low-density a-InGaZnO<sub>4</sub> model with ρ = 4.75 g·cm⁻³, O atom (bonded to 1 In, 1 Ga and 1 Zn at 1.82 to 2.13 Å) (the higher in coupling of 2 such), pristine, quenched model 2 | LAK on r2SCAN geometries (remark: such values missed their lab check; a learned potential made the glass) | quadrupole coupling C_Q of ¹⁷O: 4.97 MHz